Calculated properties

PBE+D3(BJ) predicts that Hf2ZrS2Se4 (space group Cm, no. 8) has an average layer spacing d_avg of 5.993 angstrom.
PBE predicts that the (11-20) surface plane of PdAu (space group R-3m, no. 166) (5.7 Å film) has a γ_surf of 1.3 J m-2.